We ran r2SCAN on Sc6NpO12 [R-3] and found that its net magnetization is 0.05 Bohr magnetons per atom. When MnMg₁₄CuO₁₆ [P4/mmm] is calculated with r²SCAN+U, the net magnetization is 0.17 Bohr magnetons per atom.